First-principles data

compound; symmetry; functional; volume [Å³/atom]
Al2B2PSb2As; Cm; r2SCAN; 20.0